Calculated properties

[r2SCAN+rVV10] bare β-Ga2O3(010), top Ga atom (originally bonded to 3 O) carrying 3 Cl and 1 PMe3 (the surface has 3 H on its O atoms), 1.37 nm² cell (remark: a state may be metastable; the surface is metastable, as it has a lower form): Bader charge of the Ga atom = 1.70 e, total Bader charge of the ligands = -1.56 e, outward displacement of the Ga atom = 1.87 Å, length of the Ga atom's shortest bond to the surface = 1.84 Å, number of the Ga atom's remaining bonds to the surface = 2
[r2SCAN+rVV10] GaF3 (01-12) with one GaF3 unit added, added Ga atom (originally bonded to 6 F) carrying 1 Cl (the surface has 1 F fewer), periodic surface cell, 2.01 nm² in area: Bader charge of the Ga atom = 2.03 e, outward displacement of the Ga atom = 0.09 Å, length of the Ga atom's shortest bond to the surface = 1.92 Å, number of the Ga atom's remaining bonds to the surface = 4